Calculated properties

MoTaN (No. 160) | r2SCAN meta-GGA | theoretical band gap E_g 0.00 eV
LaPTe, (010) slab, about 8 Å thick (on the ordered crystal's own axes), with S for the outermost Te | optB88-vdW | theoretical band gap E_g 0.17 eV